Computed values

| Crystal | System | Method | Remark | Transition level above valence band of amorphous In2O3 (+3/+2) [eV] |
|---|---|---|---|---|
| N on O's site with added H near the interface of amorphous HfO2 on amorphous In2O3 | 0.6 Å into the amorphous In2O3 from interface 1 | hybrid DFT (HSE06) | one site in one model; a metastable level; the glass itself may hold the carrier; the passivant doesn't stay bonded at the defect; includes a wider rearrangement of the stack; this method missed its lab check | 1.85 |